Simulation summary

With r2SCAN+rVV10, we obtain for ScSbS3 [P21/m] a mass density of 3.76 g/cm^3, a decomposition energy (negative if stable) of 48 meV per atom and a cohesive energy per atom of 4.47 eV per atom.
Calculations on Tl4GeI6 [P4/mnc] with r2SCAN+rVV10 yield a mass density of 6.75 g/cm^3, a decomposition energy (negative if stable) of -7 meV per atom and a cohesive energy per atom of 2.62 eV per atom.